First-principles data

transition-state theory on r2SCAN+rVV10 (no better than guessing on published processes) gives the initial uptake of MoO2Cl2 after the inhibitor methanesulfonic acid (100 Pa; a full layer wherever it stays) on pair of bare Mo(110) and, as its reference, amorphous SiO₂ with 4.1 OH/nm² (precursor at 10 Pa) (remark: this method missed its lab check on sticking probabilities; first steps on ideal surfaces, not a film's selectivity; one patch of a glass that a learned potential made; the limits are for a further step that takes 1 s or no time; the slab has a lower form; this approach missed its lab check on selectivity; uptake on Mo(110) is rough) a log10 uptake-rate ratio, Mo(110) over SiO₂, at 250 °C (lower bound) of 5.1 and an upper limit of the log10 uptake-rate ratio Mo(110)/SiO₂ at 250 °C of 10.7.